First-principles data

* Ta2WCN2 (P-6m2, hexagonal): PET-OMat-S (machine-learned potential) ΔH_f -0.66 eV atom⁻¹
* Zr3C2 (P6_3/mmc, hexagonal): PBEsol ΔH_f -0.78 eV atom⁻¹
* Ru3Ni2 (Immm, orthorhombic): PBE ΔH_f 0.12 eV atom⁻¹
* Na2TaNbO6 (R3, rhombohedral): PBE ΔH_f -2.58 eV atom⁻¹